Relaxed structures from a DFT study of N(CH3)3 adsorbed on Al-terminated NiAl(100)

They can include metastable forms and reference structures, such as a clean host or a free molecule. Learned potentials proposed many of the starting structures, and made any amorphous part.

A slab (Al48C3H9NNi36), relaxed in rev-vdW-DF2 with the first 48 atoms held:
97
Lattice="10.3862 0 0 -3.9947 9.5872 0 0 0 25" pbc="T T F"
Al 1.997 0.4 6
Al 5.992 1.198 6
Al -0.399 1.997 6
Al 3.595 2.796 6
Al 7.59 3.595 6
Al 1.198 4.394 6
Al 5.193 5.193 6
Al -1.198 5.992 6
Al 2.796 6.791 6
Al 6.791 7.59 6
Al 0.399 8.389 6
Al 4.394 9.188 6
Ni 0 0 7.44
Ni 3.995 0.799 7.44
Ni 7.989 1.598 7.44
Ni 1.598 2.397 7.44
Ni 5.593 3.196 7.44
Ni -0.799 3.995 7.44
Ni 3.196 4.794 7.44
Ni 7.19 5.593 7.44
Ni 0.799 6.392 7.44
Ni 4.794 7.19 7.44
Ni -1.598 7.989 7.44
Ni 2.397 8.788 7.44
Al 1.997 0.4 8.881
Al 5.992 1.198 8.881
Al -0.399 1.997 8.881
Al 3.595 2.796 8.881
Al 7.59 3.595 8.881
Al 1.198 4.394 8.881
Al 5.193 5.193 8.881
Al -1.198 5.992 8.881
Al 2.796 6.791 8.881
Al 6.791 7.59 8.881
Al 0.399 8.389 8.881
Al 4.394 9.188 8.881
Ni 0 0 10.321
Ni 3.995 0.799 10.321
Ni 7.989 1.598 10.321
Ni 1.598 2.397 10.321
Ni 5.593 3.196 10.321
Ni -0.799 3.995 10.321
Ni 3.196 4.794 10.321
Ni 7.19 5.593 10.321
Ni 0.799 6.392 10.321
Ni 4.794 7.19 10.321
Ni -1.598 7.989 10.321
Ni 2.397 8.788 10.321
Al 3.588 2.8 11.742
Al 2.005 0.369 11.774
Al 5.997 1.193 11.754
Al -0.407 2.031 11.772
Al 7.604 3.616 11.79
Al 1.176 4.409 11.795
Al 5.225 5.199 11.772
Al -1.198 5.992 11.816
Al 2.763 6.786 11.774
Al 6.812 7.576 11.781
Al 0.386 8.368 11.79
Al 4.395 9.185 11.755
Ni -0.009 0.036 13.181
Ni 3.997 0.829 13.185
Ni 7.982 1.577 13.22
Ni 1.615 2.374 13.204
Ni 5.57 3.178 13.18
Ni 3.224 4.785 13.19
Ni 4.76 7.183 13.196
Ni 2.418 8.799 13.223
Ni -0.812 4.032 13.388
Ni 7.24 5.61 13.398
Ni 0.752 6.393 13.392
Ni -1.588 7.93 13.406
Al 2.001 0.411 14.622
Al 5.982 1.206 14.64
Al -0.39 1.98 14.613
Al 3.605 2.792 14.62
Al 7.52 3.526 14.605
Al 1.276 4.348 14.619
Al 5.18 5.176 14.618
Al 2.814 6.781 14.617
Al 6.701 7.656 14.566
Al 0.441 8.483 14.597
Al 4.396 9.19 14.629
Al -1.188 5.975 14.833
N -1.204 5.986 17.024
H -0.301 4.069 17.218
H 8.298 4.061 17.227
H 0.904 6.207 17.207
H 7.07 6.15 17.186
H -2.431 7.713 17.191
H -0.019 7.74 17.231
C -2.416 6.671 17.545
C -1.194 4.603 17.572
C -0.014 6.692 17.568
H -2.402 6.662 18.649
H -1.194 4.644 18.675
H -0.042 6.667 18.671

A slab (Al48C3H9NNi36), relaxed in rev-vdW-DF2 with the first 48 atoms held:
97
Lattice="10.3862 0 0 -3.9947 9.5872 0 0 0 25" pbc="T T F"
Al 1.997 0.4 6
Al 5.992 1.198 6
Al -0.399 1.997 6
Al 3.595 2.796 6
Al 7.59 3.595 6
Al 1.198 4.394 6
Al 5.193 5.193 6
Al -1.198 5.992 6
Al 2.796 6.791 6
Al 6.791 7.59 6
Al 0.399 8.389 6
Al 4.394 9.188 6
Ni 0 0 7.44
Ni 3.995 0.799 7.44
Ni 7.989 1.598 7.44
Ni 1.598 2.397 7.44
Ni 5.593 3.196 7.44
Ni -0.799 3.995 7.44
Ni 3.196 4.794 7.44
Ni 7.19 5.593 7.44
Ni 0.799 6.392 7.44
Ni 4.794 7.19 7.44
Ni -1.598 7.989 7.44
Ni 2.397 8.788 7.44
Al 1.997 0.4 8.881
Al 5.992 1.198 8.881
Al -0.399 1.997 8.881
Al 3.595 2.796 8.881
Al 7.59 3.595 8.881
Al 1.198 4.394 8.881
Al 5.193 5.193 8.881
Al -1.198 5.992 8.881
Al 2.796 6.791 8.881
Al 6.791 7.59 8.881
Al 0.399 8.389 8.881
Al 4.394 9.188 8.881
Ni 0 0 10.321
Ni 3.995 0.799 10.321
Ni 7.989 1.598 10.321
Ni 1.598 2.397 10.321
Ni 5.593 3.196 10.321
Ni -0.799 3.995 10.321
Ni 3.196 4.794 10.321
Ni 7.19 5.593 10.321
Ni 0.799 6.392 10.321
Ni 4.794 7.19 10.321
Ni -1.598 7.989 10.321
Ni 2.397 8.788 10.321
Al 7.583 3.599 11.741
Al 1.999 0.398 11.755
Al 5.999 1.168 11.773
Al -0.394 1.993 11.754
Al 3.587 2.83 11.773
Al 1.213 4.415 11.79
Al 5.17 5.208 11.795
Al -1.167 5.998 11.773
Al 2.797 6.791 11.815
Al 6.758 7.585 11.774
Al 0.42 8.375 11.781
Al 4.381 9.167 11.79
Ni 0.02 0.012 13.224
Ni 3.987 0.835 13.187
Ni 7.995 1.627 13.182
Ni 1.593 2.375 13.223
Ni 5.611 3.174 13.198
Ni -0.823 3.978 13.181
Ni 7.219 5.583 13.195
Ni -1.633 7.982 13.191
Ni 3.18 4.835 13.39
Ni 0.851 6.408 13.401
Ni 4.749 7.191 13.391
Ni 2.404 8.733 13.402
Al 1.999 0.399 14.63
Al 5.999 1.213 14.62
Al -0.41 2.005 14.64
Al 3.608 2.782 14.614
Al 7.599 3.59 14.62
Al 1.128 4.323 14.603
Al 5.269 5.144 14.619
Al -1.21 5.978 14.619
Al 6.809 7.581 14.616
Al 0.308 8.452 14.565
Al 4.434 9.281 14.599
Al 2.809 6.781 14.832
N 2.793 6.795 17.023
H 3.595 4.835 17.214
H 1.81 4.92 17.229
H 4.908 6.909 17.21
H 0.692 7.065 17.185
H 4.065 8.486 17.228
H 1.654 8.581 17.186
C 1.616 7.541 17.542
C 2.732 5.414 17.57
C 4.016 7.441 17.568
H 1.629 7.532 18.646
H 2.737 5.455 18.674
H 3.983 7.419 18.672
